First-principles data

[rev-vdW-DF2] solid Mo(C9H14N2)(CO)5 (C9H14N2 has SMILES C=CCN1[C-]=[N+](CC=C)CC1), hypothetical molecular crystal built by substitution into the W analogue's structure, P21/c, 4 f.u. per primitive cell: average Mo–C bond length = 2.077 Å, closest intermolecular O···H contact = 2.47 Å, closest intermolecular C···H contact = 2.81 Å, closest intermolecular O···C contact = 3.13 Å